DFT results

compound  system  theory  remark  1σ spread of the O 1s core-level binding-energy shift over 7 sites [eV]
amorphous InGaZnO₄ quenched at 3 K/ps  hydroxyl's O at an O vacancy holding two H (charge +2)  LAK ΔSCF on r2SCAN geometries  a learned potential made the glass; some sites include a lasting rearrangement of the glass  0.50